{"formula": "bixbyite In2O3", "sg": "Ia-3", "case": "Mo on In's site next to interstitial O, charge 0, spin 1/2, on the In site with 6 O at a mean 2.19 Å, about C1 symmetry, nucleus: In with 6 O at 2.09 to 2.20 Å, 3.89 Å from the atom with the most spin", "xc": "HSE06", "remark": "the isotropic part lacks core polarization", "isotropic ¹¹⁵In hyperfine coupling a [MHz]": 67.2, "axial ¹¹⁵In hyperfine coupling b (A∥ = a + 2b) [MHz]": 2.28}